First-principles data

NH₃-assisted Si(NH₂)(OH)₂-NHSiH₃ + H2O reaction (aqueous Si–N cleavage, silicon nitride cluster model), 3 further explicit waters, etchant at 1 mol/L, associative path
functional: ωB97M-V/SMD//B3LYP-D4
remark: this method missed its lab check; in ωB97M-V/SMD it lies below a neighboring minimum, so is no barrier from that side
Gibbs energy of the second transition state relative to the separated reactants (H transfer, 25 °C): 15.1 kJ/mol
Gibbs energy of the fifth transition state relative to the separated reactants (Si-N breaks, 25 °C): 19.9 kJ/mol

diamond cubic silicon (space group Fd-3m, #227), Mn-Au pair (Mnᵢ–Au_Si), net spin 4 μB at charge 0 and 5 μB at charge -1
functional: HISS + one-dimensional multiphonon theory with HSE06 coupling
remark: other routes probably dominate; such values missed their lab check badly, and real capture can be far faster
direct multiphonon capture cross-section at 300 K (electron capture at charge 0): 1.9e-20 cm²

amorphous GaZnO_x (Ga/Zn = 1/1), O atom (bonded to 2 Ga and 1 Zn; 1.98 Å from the defect) at an O vacancy (charge +2; the missing O was bonded to 2 Ga and 1 Zn; nearest metals Ga at 1.8 Å, Zn at 2.5 Å, Ga at 2.6 Å, Ga at 2.7 Å and Ga at 3.4 Å)
functional: HSE06 on r²SCAN geometries
remark: such values missed their lab check; a learned potential made the glass; includes a lasting rearrangement of the glass
quadrupole coupling C_Q of ¹⁷O: 5.97 MHz

BAs (boron arsenide) (space group F-43m, #216), in shear on (110) along [1-10], other stresses relaxed
functional: HSE06 on r²SCAN geometries
remark: the same calculation in r2SCAN missed its lab check; a rough estimate, from a coarse k-mesh; another distortion may set in much earlier
ideal shear strength (estimated at r2SCAN's peak strain): 25.8 GPa